Computed values

PbSnSSe (R-3m) by PET-MAD-S 1.6 (machine-learned potential) → formation energy -0.6 eV atom⁻¹